The (0001) surface of Ga2O11Zn8 (space group #164) was studied in DFT-r2SCAN, where its surface energy equals 0.09 J/m2.
Within DFT-r2SCAN, the (100) surface of Cl2GeH2Si (space group #59) is found to have a surface energy of 0.00 J/m2.
Within DFT-r2SCAN, the (001) surface of CoNiSi2 (space group #11) (no spin) is found to have a surface energy of 2.22 J/m2.
The (100) surface of O14Se3Zn4 (space group #82) was studied in DFT-r2SCAN, where its surface energy equals 0.53 J/m2.
The (111) surface of Dy10O34Si9Ti (space group #8) was studied in DFT-r2SCAN, where its surface energy equals 1.17 J/m2.
The (10-11) surface of Mg2Ni3Pt (space group #166) was studied in DFT-r2SCAN, where its surface energy equals 1.76 J/m2.
Within DFT-r2SCAN, the (001) surface of N5TaY4 (space group #79) is found to have a surface energy of 1.12 J/m2.
Within r2SCAN+rVV10, the (0001) surface of AsK7STe (space group #186) is found to have a surface energy of 0.22 J/m2.
Within r2SCAN+rVV10, the (210) surface of CsI3Sn (space group #127) is found to have a surface energy of 0.19 J/m2.
The (11-22) surface of BeGe3Ni5 (space group #193) (no spin) was studied in DFT-r2SCAN, where its surface energy equals 1.18 J/m2.
Within r2SCAN+rVV10, the (311) surface of Sr2HgBi (space group P4/mmm) is found to have a surface energy of 0.67 J/m2.
The (100) surface of NiGaSn (space group P4/nmm) (no spin) was studied in DFT-r2SCAN, where its surface energy equals 0.85 J/m2.